Simulation summary

At the r2SCAN with HSE06 band edges level, ZrZn2 on 4H-SiC(0001) (remark: this method failed its lab check) shows an electron injection barrier of 0.87 eV and a hole injection barrier of 2.27 eV. At the r2SCAN with HSE06 band edges level, Re3B on Si(110) (remark: this method failed its lab check) shows an electron injection barrier of 0.56 eV and a hole injection barrier of 0.56 eV.